Task: estimate the r2SCAN+rVV10 result for Hf$_{0.5}$Zr$_{0.5}$O$_{2}$ in the polar orthorhombic Pca2_1 structure with Al replacing 3.12% and Gd replacing 3.12% of the cations, charge-balanced by vacancies on 1.56% of the O sites (stress-free, one quasi-random Hf15Zr15AlGdO63 cell).
Answer: effective coordination number of Gd 6.8, mean bond distance of Gd to its bonded neighbours 2.290 Å, effective coordination number of O 3.3 and mean bond distance of O to its bonded neighbours 2.125 Å

Task: estimate the HSE06 result for C on O's site next to Zr on Hf's site in monoclinic HfO2 [P21/c] (charge +3, spin 1/2, on the O site with 3 Hf at a mean 2.08 Å, about C1 symmetry, nucleus: Zr with 6 O at 2.01 to 2.22 Å and 1 C at 2.63 Å, part of the defect, 2.63 Å from the atom with the most spin).
Answer: quadrupolar coupling constant of ⁹¹Zr 49.2 MHz, quadrupole asymmetry parameter 0.82, local spin population from Voronoi analysis 0.005 electrons and d-orbital spin population in the atom's PAW sphere 0.003 electrons

Q: What does r2SCAN+rVV10//rev-vdW-DF2 give for BH$_{3}$(ads) → BH$_{2}$(ads) + H(ads) on Mo(321) at an I precoverage of 6.3 nm⁻² (1.11 nm² cell) (remark: not checked against measurements)?
A: The reaction energy E$_{rxn}$, non-interacting separate adsorbates is -0.63 eV.

Task: estimate the ωB97M-V/C-PCM//B3LYP-D4 result for H$_{3}$PO$_{4}$-induced splitting of Si(OH)$_{2}$F-OSiH$_{3}$ (SiO$_{2}$ model cluster) at its Si–O bond under aqueous conditions (2 further explicit waters, etchant at 1 mol/L, associative path) (remark: this method missed its lab check; the change with temperature is unreliable).
Answer: log10 of the Eyring rate constant per bond (s⁻¹) at 80 °C and 1 M etchant 3.1 and log10 of the Eyring rate constant per bond (s⁻¹) at 160 °C and 1 M etchant 3.0

Task: estimate the HSE06+D3(BJ)//r2SCAN+rVV10 result for a 2-atom Nb cluster on monolayer WS2 (lowest form found, unreacted with the surface) (remark: the same calculation in r2SCAN+rVV10 missed its lab check; the intact adatom is only metastable).
Answer: average adatom–adatom binding energy per atom of the cluster, isolated-adatom reference (positive = attractive) 1.01 eV and detachment energy of one atom to an isolated adatom 2.01 eV

Task: estimate the HSE06 result for V_O near the interface of orthorhombic HfO$_{2}$ with its (100) face on amorphous SiO$_{2}$ (1.9 Å into the amorphous SiO2 from interface 1, total charge 0, reaction: Si-Si + H2O → Si-OH + H-Si) (remark: one path at one site in one model; the bonds that change differ from those named; not checked against measurements).
Answer: initial-state energy relative to the isolated neutral site and gas-phase H$_{2}$O -0.50 eV, TS energy referenced to the separated reactants, neutral site and gas-phase H$_{2}$O 1.79 eV and FS energy referenced to the separated reactants, neutral site and gas-phase H$_{2}$O -0.01 eV

Task: estimate the r2SCAN result for interstitial O near the interfaces of the HfO$_{2}$/SiO$_{2}$ stack on Si(110) (1.1 Å into the amorphous HfO2 from interface 3, the second interface of SiO2 with HfO2, bonded to 3 Hf + 1 O at charge 0, bonded to 2 Hf at charge -2) (remark: one site in one model; shallow levels aren't counted; its depth differs with its charge).
Answer: stable defect charge state q from VBM to CBM of Si -2 e

Q: What does r2SCAN give for polar orthorhombic (Pca2_1) Hf$_{0.5}$Zr$_{0.5}$O$_{2}$, La on 6.25% of cation sites, compensating O vacancies on 1.56% of O sites, uncompensated O vacancies on 3.12% of O sites (stress-free, one quasi-random Hf15Zr15La2O61 cell, uniform polarization reversal with the polar and spacer layers swapping roles) (remark: not checked against measurements; an electronic state is unsure)?
A: The E$_{reversed}$ − E$_{initial}$ (dopants fixed in place) is 42.6 meV per formula unit.

Q: What does r2SCAN ΔSCF on r2SCAN+rVV10 geometries give for a surface Ga atom (bonded to 3 N, and to Cl of the adsorbate; 0.1 Å below the adsorbate-free surface's top heavy atom) beside intact adsorbed SiMe3Cl on bare GaN(10-10) (coverage 1.01 per nm²) (remark: its lab check passed, but had no case like this; at best metastable, as a reacted form is lower)?
A: The XPS chemical shift of Ga 2p3/2 from the substrate component is 0.58 eV, the Ga 2p3/2 core-level shift excluding final-state screening, relative to the same line of the substrate is 0.53 eV and the final-state term of ΔE$_{B}$(Ga 2p3/2) relative to the substrate peak is 0.05 eV.

Task: estimate the PBEsol result for wurtzite GaN co-doped with Be (12.5% of cation sites) and Sn (12.5% of cation sites) (stress-free, one quasi-random Ga36Be6Sn6N48 cell, uniform polarization reversal through the layered hexagonal structure) (remark: the same calculation in r2SCAN+rVV10 missed its lab check; real films switch at far lower fields).
Answer: intrinsic switching field from the maximum slope of the energy path, forward 31.5 MV/cm and backward intrinsic coercive field (maximum-slope estimate from the switching path) 31.6 MV/cm

Task: estimate the PBEsol result for a (110)-oriented SrTiO$_{3}$/SrHfO$_{3}$ perovskite superlattice (3 and 1 cation planes in turn, stress-free, space group P21, pseudocubic axes a ≤ b) (remark: the same calculation in r2SCAN+rVV10 missed its lab check; the cell is polar, so this may be a frozen ferroelectric's response; omits the quantum motion that keeps real SrTiO3 non-polar).
Answer: soft TO mode frequency for E ∥ a 43 1/cm, soft-mode frequency along the b axis 43 1/cm, ω$_{soft}$ (E ∥ c) 124 1/cm, fractional soft-mode contribution to ε$_{ion}$ along a 0.10, fraction of the b-axis ionic permittivity due to the soft mode 0.14 and relative contribution of the soft mode to the lattice dielectric constant along c 0.11

Task: estimate the r2SCAN+rVV10 result for the reaction Ti-O + NH3 → Ti-NH2 + H-O of one molecule with one Ti-O bond in TiSi$_{2}$O$_{6}$ in non-crystalline form (at one 1.93 Å bond picked as typical, with the attacked Ti bonded to 5 O, and the leaving O to 3 Ti at angles of 92° and 128° to the bond) (remark: this method missed its lab check on reaction energies; a learned potential made the glass; other bonds change too; the search is unsure in glasses with a metal).
Answer: Gibbs free energy of reaction at 25 °C with each gas at 1 bar 0.85 eV, Gibbs free energy of reaction at 400 °C with each gas at 1 bar 1.48 eV and Gibbs free energy of reaction at 900 °C with each gas at 1 bar 2.27 eV

Task: estimate the r2SCAN+rVV10 result for the band of the scissor of BH2 bonded to B and N (2 modes per cell) at the reacting site after the step N-H* + B2H6 → N-B2H5* + H2 on β-Si$_{3}$N$_{4}$(0001) (NH$_{2}$: 6.0 nm⁻², NH: 6.0 nm⁻²) (1.5 nm² cell) (remark: not checked against measurements; the product may have lower forms).
Answer: IR intensity per cell from the dynamic dipole normal to the surface 7.7 km/mol

Q: What does r2SCAN-D4//ωB97X-D3(BJ) give for the reactant complex of the gas-phase oxidative addition Rh(acac) + Cl2 → Rh(acac)Cl2 (triplet; acac: acetylacetonate) (remark: not checked against measurements; a ground state's spin is unsure)?
A: The 298 K enthalpy referenced to the isolated reactants is -123.2 kJ/mol.

Q: What does DD-PBE0 on HSE06 geometries give for a vacancy of In next to interstitial H in zinc-blende InP [F-43m] (charge -1, spin 1/2, about Cs symmetry, nucleus: In with 4 P at 2.55 to 2.57 Å, 2.56 Å from the atom with the most spin) (remark: the isotropic part lacks core polarization)?
A: The ¹¹⁵In isotropic hyperfine constant is -91.3 MHz and the ¹¹⁵In dipolar hyperfine coupling T (A∥ = A$_{iso}$ + 2T) is -1.52 MHz.

Q: What does PBEsol give for randomly distributed substitutional Ga on Rh sites in Rh [No. 225] (12.0 per 100 lattice sites)?
A: The typical Ga–Ga nearest-neighbor distance is 2.84 Å, the typical nearest-neighbor distance from Ga to Rh is 2.61 Å and the typical Rh–Rh nearest-neighbor distance is 2.65 Å.